Calculated properties

Compound  Space group  Case  Method  Surface energy [J/m2]
cubic magnesium telluride (MgTe)  Pm-3n  (111) surface plane  r2SCAN+rVV10  0.3
SmGdCrNiSi4  Pmmn  (011) surface  r2SCAN  1.5
triclinic Na4Ni5O10  P-1  (120) surface plane  r2SCAN  0.7
chalcopyrite BeSiAs2  I-42d  (102) surface plane  r2SCAN+rVV10  1.2